Computed values

Formula & Case & Theory & Remark & Thermodynamic charge-state transition energy (+1/0) measured from the valence band top of 4H-SiC [eV] & Thermodynamic charge-state transition energy (0/-1) measured from the valence band top of 4H-SiC [eV] & Thermodynamic charge-state transition energy (0/-2) measured from the valence band top of 4H-SiC [eV] & Thermodynamic charge-state transition energy (-1/-2) measured from the valence band top of 4H-SiC [eV] \\
\hline
C occupying one Si site near the interface between (1-100)-oriented 4H-SiC and its SiO2 overlayer & 1.1 Å into the 4H-SiC from interface 1, at a site bonded to 3 C + 1 O & r²SCAN & one site in one model; one charge is only metastable; the same calculation in HSE06 missed its lab check & -0.39 & 3.00 & 2.99 & 2.99 \\